Crystal & Symmetry & Case & Theory & Remark & Result \\
\hline
hexagonal LaPd$_{6}$Si$_{4}$ & P$\bar{6}$m2, hexagonal & - & TM & - & N(E) within ~0.4 eV of E$_{F}$ 0.456 states/eV per atom \\
hexagonal YNi$_{3}$Si$_{2}$ & P6/mmm, hexagonal & - & HSE06 & doubtful: the cells may be in different spin or electronic states, so their differences needn't come from the stated change & N(E) within ~0.4 eV of E$_{F}$ 0.480 states/eV per atom \\
monoclinic RhAu$_{2}$Bi$_{4}$ & C2/m, monoclinic & neutral Rh on the Au site (next to 2 Au and 6 Bi), cell size N$_{atoms}$ = 28 & optB88-vdW & - & N(E) within ~0.4 eV of E$_{F}$ 0.495 states/eV per atom \\
tetragonal Nb$_{2}$CrMn & P4/mmm, tetragonal & neutral Nb vacancy, cell size N$_{atoms}$ = 32 & HSE12 & - & N(E) within ~0.4 eV of E$_{F}$ 0.498 states/eV per atom \\
Ti4Zn & I4/mmm & neutral Ti-on-Zn antisite, 25-atom cell & LDA & - & N(E) within ~0.4 eV of E$_{F}$ 1.382 states/eV per atom \\
Bi2Te3-type In$_{2}$Te$_{3}$ & R$\bar{3}$m, rhombohedral & - & PBEsol & - & N(E) within ~0.4 eV of E$_{F}$ 0.370 states/eV per atom \\
hexagonal Nb$_{2}$BAs & P6$_{3}$/mmc, hexagonal & - & mBEEF & - & N(E) within ~0.4 eV of E$_{F}$ 0.284 states/eV per atom \\
tetragonal YPd$_{2}$Bi & P4/mmm, tetragonal & - & PBEsol & - & N(E) within ~0.4 eV of E$_{F}$ 0.517 states/eV per atom \\
D019 WIr$_{3}$ & - & Zn dopant on an Ir site, 1-in-18 replacement & LDA & - & N(E) within ~0.4 eV of E$_{F}$ 0.585 states/eV per atom \\
MgNiIn5 & P4/mmm & - & MS-B86bl & - & N(E) within ~0.4 eV of E$_{F}$ 0.422 states/eV per atom \\
Hf2Nb4CN5 & P3m1 & neutral N-on-C antisite, 48-atom cell & PBEsol & - & N(E) within ~0.4 eV of E$_{F}$ 0.313 states/eV per atom \\
tetragonal AgGa$_{6}$ & P4/mmm, tetragonal & Sn dopant on a Ga site (12-fold site), 1-in-24 replacement & r²SCAN & - & N(E) within ~0.4 eV of E$_{F}$ 0.354 states/eV per atom \\
orthorhombic WP$_{2}$ & Cmc2$_{1}$, orthorhombic & Mn dopant on a W site, 1-in-12 replacement & HSE06 & - & N(E) within ~0.4 eV of E$_{F}$ 0.123 states/eV per atom; spin polarisation in the vicinity of the Fermi level -8.83 %; net spin magnetization integrated over the cell 1.153 μB; largest on-site spin moment 2.100 μB \\
Ti2Ta2NbRu5 & P4/mmm & Ag substituting for Ru (13-fold site), 1 in 20 & HSE06 & - & N(E) within ~0.4 eV of E$_{F}$ 0.299 states/eV per atom \\
orthorhombic Ti$_{5}$VC$_{3}$ & Cmmm, orthorhombic & W dopant on a vanadium site, 1-in-4 replacement & HSE06 & - & N(E) within ~0.4 eV of E$_{F}$ 0.412 states/eV per atom \\
rhombohedral Co$_{3}$Pd$_{2}$CuSe$_{8}$ & R3m, rhombohedral & - & PBEsol & - & N(E) within ~0.4 eV of E$_{F}$ 0.471 states/eV per atom \\
HfNb2C3 & P-3m1 & - & HSE06 & - & N(E) within ~0.4 eV of E$_{F}$ 0.240 states/eV per atom \\
rhombohedral Nb$_{2}$GaC & R$\bar{3}$m, rhombohedral & - & r²SCAN+SOC & - & N(E) within ~0.4 eV of E$_{F}$ 0.454 states/eV per atom \\
orthorhombic CoNi$_{3}$Ge$_{2}$Si$_{2}$ & Amm2, orthorhombic & - & r²SCAN & - & N(E) within ~0.4 eV of E$_{F}$ 0.237 states/eV per atom \\
monoclinic Au$_{7}$AgIn$_{2}$Sn$_{2}$ & C2/m, monoclinic & Ga dopant on a Sn site, 1-in-4 replacement & r²SCAN & doubtful & N(E) within ~0.4 eV of E$_{F}$ 0.347 states/eV per atom \\
TiCuAl5 & R3m & - & r²SCAN-L & - & N(E) within ~0.4 eV of E$_{F}$ 0.579 states/eV per atom \\
SrCuGe & P4/nmm & neutral Sr-on-Cu antisite, 24-atom cell & r²SCAN & - & N(E) within ~0.4 eV of E$_{F}$ 0.537 states/eV per atom \\
Si7C & Cm & B substituting for C (site 2 of 2), 1 in 4 & HSE06 & - & N(E) within ~0.4 eV of E$_{F}$ 0.085 states/eV per atom \\
monoclinic CaYS$_{2}$ & C2/m, monoclinic & - & WC & - & N(E) within ~0.4 eV of E$_{F}$ 0.350 states/eV per atom \\
triclinic Hf$_{4}$TaSe$_{10}$ & P$\bar{1}$, triclinic & Nb dopant on a Hf site (site 1 of 2), 1-in-8 replacement & HSE06+D3(BJ) & - & N(E) within ~0.4 eV of E$_{F}$ 0.271 states/eV per atom \\
PdTe5 & P2/m & Mn substituting for Pd, 1 in 4 & r²SCAN & - & N(E) within ~0.4 eV of E$_{F}$ 0.396 states/eV per atom; spin polarisation in the vicinity of the Fermi level 9.66 %; net spin magnetization integrated over the cell 3.607 μB; largest on-site spin moment 3.972 μB \\
Zr3In2Ga & P4/mmm & - & PBEsol & - & N(E) within ~0.4 eV of E$_{F}$ 0.680 states/eV per atom; modulus of rigidity (Hill average) 51.34 GPa; isotropic Young's modulus in the Voigt–Reuss–Hill (VRH) scheme 132.9 GPa; c$_{11}$ 167.7 GPa; c$_{12}$ 70.51 GPa; c$_{13}$ 83.59 GPa \\
orthorhombic TiIrSi & Pnma, orthorhombic & Co dopant on a Ti site, 1-in-8 replacement & r²SCAN+rVV10 & - & N(E) within ~0.4 eV of E$_{F}$ 0.552 states/eV per atom; spin polarisation in the vicinity of the Fermi level 6.43 %; net spin magnetization integrated over the cell 1.762 μB; largest on-site spin moment 1.720 μB \\
tetragonal TaWIr$_{6}$ & P4/mmm, tetragonal & - & SOGGA & - & N(E) within ~0.4 eV of E$_{F}$ 0.469 states/eV per atom \\
rhombohedral Mg$_{2}$Fe$_{3}$P & R$\bar{3}$m, rhombohedral & - & r²SCAN & not the ground state & N(E) within ~0.4 eV of E$_{F}$ 0.642 states/eV per atom; spin polarisation in the vicinity of the Fermi level -39.18 %; largest on-site spin moment 2.274 μB \\
HfZr6C2N5 & Imm2 & - & HSE06 & - & N(E) within ~0.4 eV of E$_{F}$ 0.233 states/eV per atom \\
tetragonal CuCoAs & P4/nmm, tetragonal & Bi dopant on an As site, 1-in-8 replacement & r²SCAN & - & N(E) within ~0.4 eV of E$_{F}$ 0.606 states/eV per atom; spin polarisation in the vicinity of the Fermi level 12.73 %; net spin magnetization integrated over the cell 5.133 μB; largest on-site spin moment 0.706 μB \\